Calculated properties

GaSb doped to 10^19.82 cm⁻³ with zinc, grown at 600 °C in 10^−1 bar of hydrogen with the anion chemical potential a fraction 0.7 of the way from the anion-poor to the anion-rich limit, and subsequently annealed at 450 °C by VASP (PBEsol) → log10 p (cm^-3) 19.82, log10 of the compensating charge density in cm⁻³ 14.46, thermodynamic supersaturation -0.532 eV
4H-SiC, doped with 10^17.55 cm⁻³ Al, grown at 1400 °C with anion share 0.8 by our DFT code (r2SCAN) → log10 p (cm^-3) 17.13, thermodynamic supersaturation -1.30 eV
CdTe containing 10^20.7 Na atoms/cm³, grown at 1000 °C and anion richness 1 (0 = anion-poor, 1 = anion-rich) by VASP (PBEsol) → log10 p (cm^-3) 19.71
WSe<sub>2</sub> doped to 10^17.7 cm⁻³ with niobium, grown at 1000 °C in 10^−1.5 bar of hydrogen with the anion chemical potential a fraction 0.5 of the way from the anion-poor to the anion-rich limit, and subsequently annealed at 800 °C by VASP (PBEsol with hybrid band edges) → log10 p (cm^-3) 17.19, thermal ionisation energy of the acceptor 0.139 eV, log₁₀ of the solute saturation concentration in cm⁻³ 20.80, thermodynamic supersaturation -1.41 eV
MoS<sub>2</sub>–WS<sub>2</sub> alloy (5% WS<sub>2</sub>) doped with Ta to 10^16.8 cm⁻³, grown at 800 °C, anion share 0.8 and a hydrogen partial pressure of 10^−4 bar, with a post-growth anneal at 675 °C by VASP (PBEsol) (remark: hydrogen from H2 or its compound with the anion, whichever gives it the lower chemical potential) → log10 p (cm^-3) 16.69, thermal ionisation energy of the acceptor 0.0986 eV, thermodynamic supersaturation -1.50 eV
SnO containing 10^18.75 Tl atoms/cm³, grown at 300 °C and anion richness 1 (0 = anion-poor, 1 = anion-rich) by our DFT code (r2SCAN) → log10 p (cm^-3) 19.37, log₁₀ of the solute saturation concentration in cm⁻³ 19.32, thermodynamic supersaturation -0.0828 eV
germanium containing 10^20.35 gallium atoms per cm³ as grown in a 10^−3.5 bar hydrogen ambient at 450 °C by our DFT code (r2SCAN) → log10 p (cm^-3) 20.35
GaAs:Be (50% GaSb, [Be] = 10^19.65 cm⁻³, growth temperature 700 °C, anion share 0.5) by our DFT code (r2SCAN) → log10 p (cm^-3) 19.65, thermal ionisation energy of the acceptor 0.0151 eV, thermodynamic supersaturation -0.407 eV
CuInSe2, doped with 10^15.7 cm⁻³ Li, grown at 450 °C with anion share 1 and copper share 0.8 by VASP (PBEsol with hybrid band edges) → log10 p (cm^-3) 16.50, thermal ionisation energy of the acceptor 0.0386 eV, log10 of the compensating charge density in cm⁻³ 20.01, thermodynamic supersaturation -0.867 eV
ZnTe containing 10^19.25 As atoms/cm³, grown at 1000 °C and anion richness 0.45 (0 = anion-poor, 1 = anion-rich) by VASP (PBEsol with hybrid band edges) → log10 p (cm^-3) 19.24, log10 of the compensating charge density in cm⁻³ 17.35, thermodynamic supersaturation -0.0334 eV
SnS containing 10^19.7 Tl atoms/cm³, grown at 700 °C and anion richness 0.9 (0 = anion-poor, 1 = anion-rich) by VASP (PBEsol with hybrid band edges) → log10 p (cm^-3) 19.90, log10 of the compensating charge density in cm⁻³ 15.26, log₁₀ of the solute saturation concentration in cm⁻³ 20.65, thermodynamic supersaturation -0.422 eV
annealed B-doped Si (B content 10^18.7 cm⁻³, growth temperature 1200 °C, hydrogen pressure during growth 10^−2 bar, annealing temperature 475 °C) by VASP (PBEsol with hybrid band edges) → log10 p (cm^-3) 18.70, log₁₀ of the solute saturation concentration in cm⁻³ 19.95, thermodynamic supersaturation -0.532 eV
ZnTe:P (5% CdTe, [P] = 10^19.75 cm⁻³, growth temperature 1000 °C, anion share 0.2) by VASP (PBEsol with hybrid band edges) → log10 p (cm^-3) 19.65, log₁₀ of the solute saturation concentration in cm⁻³ 19.38, thermodynamic supersaturation 0.179 eV
as-grown Si:Ga (Ga concentration 10^19.85 cm⁻³, growth at 900 °C) by VASP (PBEsol with hybrid band edges) → log10 p (cm^-3) 19.85, thermal ionisation energy of the acceptor 0.0431 eV, thermodynamic supersaturation 0.179 eV
SnSe grown at 290 °C and anion share 1 with Na and Pb doping concentrations of 10^18.63 and 10^19.4 cm⁻³ by HSE (33% exact exchange) defect energies in mass action → log10 p (cm^-3) 18.63, log10 of the compensating charge density in cm⁻³ 12.77, thermodynamic supersaturation -0.0169 eV
GaAs containing 10^18.15 Zn atoms/cm³, grown at 900 °C and anion richness 0.45 (0 = anion-poor, 1 = anion-rich) by VASP (PBEsol) → log10 p (cm^-3) 18.12, thermal ionisation energy of the acceptor 0.0212 eV, log10 of the compensating charge density in cm⁻³ 14.11, thermodynamic supersaturation -1.09 eV
ZnTe:P (10% CdTe, [P] = 10^16.67 cm⁻³, growth temperature 700 °C, anion share 0.38) by our DFT code (r2SCAN) → log10 p (cm^-3) 17.41, log₁₀ of the solute saturation concentration in cm⁻³ 19.80, thermodynamic supersaturation -1.04 eV
Si with 15% Ge, doped with 10^18.4 cm⁻³ B, grown at 900 °C with 10^−4 bar of hydrogen, annealed at 900 °C by VASP (PBEsol with hybrid band edges) → log10 p (cm^-3) 18.40, thermal ionisation energy of the acceptor 0.0244 eV, thermodynamic supersaturation -0.338 eV
4H-SiC, doped with 10^16.7 cm⁻³ Al, grown at 2175 °C with anion share 1 and 10^−1 bar of hydrogen by VASP (PBEsol) (remark: hydrogen from H2 or its compound with the anion, whichever gives it the lower chemical potential) → log10 p (cm^-3) 16.50, thermal ionisation energy of the acceptor 0.160 eV, thermodynamic supersaturation -2.44 eV
ZnTe doped to 10^18.2 cm⁻³ with arsenic, grown at 500 °C in 10^−1 bar of hydrogen with the anion chemical potential a fraction 0.23 of the way from the anion-poor to the anion-rich limit, and subsequently annealed at 250 °C by our DFT code (r2SCAN) → log10 p (cm^-3) 18.05, thermodynamic supersaturation -0.522 eV
GaAs containing 10^18.4 Be atoms/cm³, grown at 1000 °C and anion richness 0.7 (0 = anion-poor, 1 = anion-rich) by VASP (PBEsol with hybrid band edges) → log10 p (cm^-3) 18.39, log10 of the compensating charge density in cm⁻³ 16.58, log₁₀ of the solute saturation concentration in cm⁻³ 20.65, thermodynamic supersaturation -1.08 eV
GaAs:Zn (40% AlAs, [Zn] = 10^19 cm⁻³, growth temperature 650 °C, anion share 0.3) by VASP (PBEsol) → log10 p (cm^-3) 19.00, thermodynamic supersaturation -0.266 eV
annealed B-doped Si (B content 10^19.3 cm⁻³, growth temperature 1200 °C, hydrogen pressure during growth 10^0 bar, annealing temperature 600 °C) by HSE (25% exact exchange in Si, 33% in Ge) defect energies in mass action → log10 p (cm^-3) 19.30, log₁₀ of the solute saturation concentration in cm⁻³ 19.68, thermodynamic supersaturation -0.172 eV
magnesium-doped CuGaO<sub>2</sub> with a dopant concentration of 10^19.6 cm⁻³, grown at 350 °C with anion and copper shares of 1 and 1 respectively by our DFT code (r2SCAN) → log10 p (cm^-3) 18.13, thermal ionisation energy of the acceptor 0.452 eV, thermodynamic supersaturation -0.393 eV